| Formula | Symmetry | Case | Method | Lowest q = 0 optical phonon frequency ν$_{opt}$ (minus sign if imaginary) [cm⁻¹] |
|---|---|---|---|---|
| orthorhombic Ti$_{2}$ZrHfO$_{8}$ | Cmm2, No. 35 | +0.5% [100] uniaxial strain | DFT-r2SCAN | 17.42 |
| L10 CuNi | P4/mmm | - | PET-MAD-S 1.6 (machine-learned potential) | 210.6 |